We ran BSE on r²SCAN on CaAl3(NO2)F12 (Cmcm) and found that its linear dichroism in N K-edge XAS is 23.34 Mb and its energy of the first N K-edge peak below the conduction band minimum (BSE) is 10 eV.
We ran BSE on r²SCAN on (NO)(CO2)(BF4) (P21/m) and found that its linear dichroism in N K-edge XAS is 26.34 Mb and its energy of the first N K-edge peak below the conduction band minimum (BSE) is 8.6 eV.
We ran BSE on r²SCAN on (NO)(PF6) (R3) and found that its linear dichroism in N K-edge XAS is 25.91 Mb and its energy of the first N K-edge peak below the conduction band minimum (BSE) is 9.5 eV.
When (NF3)(CF4) (R3m) is calculated with BSE on r²SCAN, the linear dichroism in N K-edge XAS is 15.18 Mb and the energy of the first N K-edge peak below the conduction band minimum (BSE) is 9.7 eV.
When GaO(NO3) (Pca21) is calculated with BSE on r²SCAN, the linear dichroism in N K-edge XAS is 18.01 Mb and the energy of the first N K-edge peak below the conduction band minimum (BSE) is 5.8 eV.
When RbZn2N2O2F7 (C2/m) is calculated with BSE on r²SCAN, the linear dichroism in N K-edge XAS is 25.72 Mb and the energy of the first N K-edge peak below the conduction band minimum (BSE) is 6.6 eV.
We ran BSE on r²SCAN on (H3O)NO3 (R3) and found that its linear dichroism in N K-edge XAS is 21.80 Mb and its energy of the first N K-edge peak below the conduction band minimum (BSE) is 7.0 eV.
When Ga3N2O2F11 (P-1) is calculated with BSE on r²SCAN, the linear dichroism in N K-edge XAS is 26.00 Mb and the energy of the first N K-edge peak below the conduction band minimum (BSE) is 7.8 eV.
We ran BSE on r²SCAN on NF3·HF (P-1) and found that its linear dichroism in N K-edge XAS is 22.45 Mb and its energy of the first N K-edge peak below the conduction band minimum (BSE) is 8.9 eV.
We ran BSE on r²SCAN on NHF6 (R3m) and found that its linear dichroism in N K-edge XAS is 13.31 Mb and its energy of the first N K-edge peak below the conduction band minimum (BSE) is 7.3 eV.
When ZnAlNOF6 (P3) is calculated with BSE on r²SCAN, the linear dichroism in N K-edge XAS is 25.75 Mb and the energy of the first N K-edge peak below the conduction band minimum (BSE) is 8.5 eV.
We ran BSE on r²SCAN on ZnN2O2F4 (C2/m) and found that its linear dichroism in N K-edge XAS is 25.83 Mb and its energy of the first N K-edge peak below the conduction band minimum (BSE) is 5.9 eV.
When Zn(N3)2 (P2_1/c) is calculated with BSE on r²SCAN, the linear dichroism in N K-edge XAS is 6.84 Mb and the energy of the first N K-edge peak below the conduction band minimum (BSE) is 3.1 eV.
We ran BSE on r²SCAN on SiN2S2O8F6 (C2/m) and found that its linear dichroism in N K-edge XAS is 25.35 Mb and its energy of the first N K-edge peak below the conduction band minimum (BSE) is 6.6 eV.
When NF3 (Pnma) is calculated with BSE on r²SCAN, the linear dichroism in N K-edge XAS is 20.01 Mb and the energy of the first N K-edge peak below the conduction band minimum (BSE) is 9.8 eV.
We ran BSE on r²SCAN on NF3·3HF (P1) and found that its linear dichroism in N K-edge XAS is 17.40 Mb and its energy of the first N K-edge peak below the conduction band minimum (BSE) is 9.2 eV.
We ran BSE on r²SCAN on SiNF7 (R3m) and found that its linear dichroism in N K-edge XAS is 13.92 Mb and its energy of the first N K-edge peak below the conduction band minimum (BSE) is 9.3 eV.